Task: estimate the GGA-PBEsol result for ordered Ge₀.₅Si₀.₅O₂ (space group P2₁, no. 4).
Answer: shortest distance between two atoms 1.609 Å